TaN (tantalum nitride) (#189), point defect P_{i}, another low site, P takes a site of N and pushes that atom out, P next to 5 Ta and 3 N, host N displaced off the lattice sites, 0.19 Å from the nearest ideal N site by r2SCAN meta-GGA -> shortest P-Ta distance 2.22 Å, shortest P-N distance 2.49 Å